At the r2SCAN level, LiSr2AuO4 (space group P4/mmm) (-1% biaxial strain in the (001) plane) shows a hole effective mass (harmonic mean over directions) of 1.324 m_e, a strain energy of 2.834 meV atom⁻¹ and a mean biaxial stress (tension positive) of -3.005 GPa.
According to TASK, inverse Heusler Mn$_2$CoAl has a largest atomic spin magnetic moment of 3.662 Bohr magnetons.
At the r2SCAN level, ordered In$_{0.5}$GaAl$_{0.5}$PN (space group P2) (+1% [010] uniaxial strain) shows a theoretical E$_g$ of 0.00 eV.
At the PBEsol level, Ti6InSn (space group Pm-3) shows a formation energy of -0.26 eV atom⁻¹.